DFT results

a C vacancy near the interface of SiO2 on the (1-100) face of 4H-SiC (distance to interface 1: 2.0 Å, within 4H-SiC, site coordination: 4 Si) was studied in HISS (remark: one site in one model; a metastable level in HSE06; the same calculation in HSE06 missed its lab check), where its transition level above valence band of 4H-SiC (0/-1) equals 3.28 eV and its transition level above valence band of 4H-SiC (-1/-2) equals 3.26 eV.